Zr3Pd2Zn7 (space group C2/m), Y substituting for Zr (15-fold site), 1 in 9 by PET-OMAD-S (machine-learned potential) → substitution energy E_sub 0.01 eV
Na₂MnTeO₆ (space group R3), Se at the O position (3-fold site), 1-in-24 replacement by MS-B86bl (remark: doubtful: it includes the strain energy of another functional's geometry) → substitution energy E_sub 3.14 eV
Sn₅Ge₄Si₃ (space group Cm), Tl at the Sn position (next to 1 Ge and 3 Sn), 1-in-15 replacement by hybrid DFT (HSE06) (remark: doubtful: it includes the strain energy of another functional's geometry) → substitution energy E_sub 0.83 eV
Nb₄CoP (space group P4/mcc), As at the P position, 1-in-4 replacement by DFT (r2SCAN) → substitution energy E_sub 0.91 eV
TiSn₂O₆ (space group P4₂/mnm), Cl at the O position (site 2 of 2), 1-in-24 replacement by SevenNet-l3i5 (machine-learned potential) → substitution energy E_sub 3.21 eV
zinc blende indium nitride, Nb at the In position, 1-in-16 replacement by SOGGA → substitution energy E_sub -1.53 eV
Y₂Sc₂GaN₅ (space group R3̄m), In at the Sc position, 1-in-6 replacement by DFT (PBEsol) → substitution energy E_sub 4.53 eV
CoSn2 (space group I4/mcm), Ir substituting for Co, 1 in 8 by r2SCAN+rVV10 → substitution energy E_sub -0.82 eV
Pt₃Ag (space group P6̄m2), Au at the Ag position, 1-in-9 replacement by DFT (PBEsol) → substitution energy E_sub 0.06 eV
TiCr2 (space group Fd-3m), Cd substituting for Ti, 1 in 8 by MACE-MPA-0 (machine-learned potential) → substitution energy E_sub 1.22 eV
CaTi2O4-type magnesium aluminate, Cd at the Mg position, 1-in-6 replacement by DFT (LDA) (remark: doubtful: it includes the strain energy of another functional's geometry) → substitution energy E_sub 4.17 eV
InGaBAs₃ (space group Imm2), P at the As position (next to 2 B), 1-in-15 replacement by SevenNet-l3i5 (machine-learned potential) → substitution energy E_sub -0.17 eV
MgCdSi2P4 (space group I-4), Sb substituting for Cd, 1 in 4 by DFT (r2SCAN) (remark: doubtful) → substitution energy E_sub 2.78 eV
VCr₃ (space group P4/mmm), Mo at the vanadium position, 1-in-8 replacement by DFT (PBEsol) → substitution energy E_sub 0.49 eV
Sn₃CuO₄, F at the O position (next to 4 Sn) in a sheet, 1-in-16 replacement by DFT (LDA) (remark: doubtful: it includes the strain energy of another functional's geometry) → substitution energy E_sub -0.98 eV
MgBeSn2P4 (space group I-4), In substituting for Mg, 1 in 4 by PET-MAD-S 1.6 (machine-learned potential) → substitution energy E_sub 0.75 eV
MnFeSi₂ (space group Fm3̄m), Cu at the Mn position, 1-in-8 replacement by optB86b-vdW (remark: doubtful: it includes the strain energy of another functional's geometry) → substitution energy E_sub 1.06 eV
Nb2WCo9 (space group P4/mmm), Mo substituting for Nb, 1 in 8 by DFT (r2SCAN) → substitution energy E_sub 0.76 eV
Hf2Ge (space group I4/mcm), Ir substituting for Hf, 1 in 16 by TM (remark: doubtful: it includes the strain energy of another functional's geometry) → substitution energy E_sub 1.33 eV
YTiNbIr₂ (space group I4̄m2), Au at the Ir position, 1-in-10 replacement by BEEF-vdW (remark: doubtful: it includes the strain energy of another functional's geometry) → substitution energy E_sub 1.54 eV
La₈AsSe₄S₃ (space group R3̄m), Sr at the La position (next to 3 S and 3 Se), 1-in-16 replacement by DFT (r2SCAN) → substitution energy E_sub 0.11 eV
Mg₂ScPd₂ (space group P3̄m1), Zn at the Mg position, 1-in-12 replacement by r2SCAN+SOC (remark: doubtful: it includes the strain energy of another functional's geometry) → substitution energy E_sub 0.17 eV
rock-salt ZrN (space group Fm-3m), H substituting for N, 1 in 16 by DFT (PBEsol) → substitution energy E_sub 2.75 eV
ScRuPtSn (space group I-4m2), Ge substituting for Sn, 1 in 8 by DFT (r2SCAN) → substitution energy E_sub 0.27 eV
Ta2WV3C6 (space group P-1), Cr substituting for V (site 2 of 2), 1 in 6 by DFT (PBEsol) → substitution energy E_sub 1.34 eV
Hf₆GeAs₂ (space group P31m), Zr at the Hf position (12-fold site), 1-in-18 replacement by r2SCAN+D3(BJ) → substitution energy E_sub -0.10 eV
Pd₂Ge (space group P31m), Pt at the Ge position (site 2 of 2), 1-in-9 replacement by MS1 (remark: doubtful: it includes the strain energy of another functional's geometry) → substitution energy E_sub 2.47 eV
CuCNS (space group P63mc), Bi substituting for Cu, 1 in 8 by DFT (PBEsol) → substitution energy E_sub 2.41 eV
Ta2FeB2 (space group P4/mbm), P substituting for B, 1 in 12 by SevenNet-l3i5 (machine-learned potential) (remark: doubtful: it relaxed to a cell whose proportions differ from the given one's by over 8%) → substitution energy E_sub 0.32 eV
LaFAt₂ (space group R3m), Cl at the At position (site 1 of 2), 1-in-14 replacement by DFT (r2SCAN) (remark: doubtful: it includes the strain energy of another functional's geometry) → substitution energy E_sub -1.22 eV
Ti₂IrRhCo₂Al₂ (space group P4̄m2), Hf at the Ti position, 1-in-8 replacement by DFT (r2SCAN) → substitution energy E_sub 0.24 eV
CsBe₂I₅ (space group C2), S at the I position (site 1 of 3), 1-in-20 replacement by DFT (r2SCAN) → substitution energy E_sub 1.34 eV